Calculated properties

A 2D form of orthorhombic MoWO6 (space group No. 31) (2 layers thick) was studied in DFT-r2SCAN, where its ionization potential equals 8.5 eV.
A (111) slab of cubic C (space group No. 227) (slab thickness 8.2 Å, H-passivated) was studied in DFT-r2SCAN, where its ionization potential equals 3.7 eV.
Within DFT-PBE, a 2D form of In2Al4TeSe3S2 (remark: doubtful) is found to have an ionization potential of 6.0 eV.
Within WC, a (100) slab of orthorhombic BiPO4 (space group No. 63) (10.5 Å slab) is found to have an ionization potential of 7.3 eV.
A (010) slab of monoclinic KSb2 (space group No. 12) (8.4 Å slab) was studied in HSE06@PBE, where its ionization potential equals 4.1 eV.
Within DFT-PBE, the (11-20) surface of AlBN2 (space group P3m1) (8.6 Å film) is found to have an ionization potential of 5.2 eV.
The (110) surface of chalcopyrite CuGaSe2 (space group I-42d) (7.8 Å film) was studied in DFT-PBE, where its ionization potential equals 5.0 eV.
Within DFT-PBE, a 2D form of tetragonal LiOH (space group No. 129) (1-layer) is found to have an ionization potential of 4.8 eV.